DFT results

Calculations on cubic cesium perchlorate (F-43m, #216) with r²SCAN (remark: signs depend on the cell's orientation) yield an ionic part of the EO coefficient r41 of -0.05 pm/V.
Calculations on PdGeSe3 (C2/m, #12) (300 K) with r²SCAN+rVV10 yield a wavenumber below which modes carry 50% of the heat in a polycrystal with 100 nm grains of 65 1/cm and a wavenumber below which modes carry 90% of the heat in a polycrystal with 100 nm grains of 115 1/cm.
With r²SCAN+U, we obtain for Mn6SrO11 (Cmc21, #36) a largest phonon frequency in the Brillouin zone of 680 1/cm, a mean vibrational frequency of 370 1/cm, a Debye characteristic temperature from the first moment of the phonon spectrum of 709 K, a largest frequency gap in the phonon band structure of 0 1/cm, a zero-point vibrational energy of 68.8 meV per atom and a constant-volume specific heat (Cv, 298 K) of 0.572 kJ/(kg K).
With r²SCAN with spin–orbit coupling, we obtain for electrons in the conduction band of Ti2CaO5 (Pbam, #55) a Seebeck coefficient α for a doping density of 1e+18/cm³ at 900 K of -782 μV K⁻¹, a Seebeck coefficient α for a doping density of 1e+19/cm³ at 900 K of -584 μV K⁻¹, a Seebeck coefficient α for a doping density of 1e+20/cm³ at 900 K of -385 μV K⁻¹ and a Seebeck coefficient α for a doping density of 1e+21/cm³ at 900 K of -184 μV K⁻¹.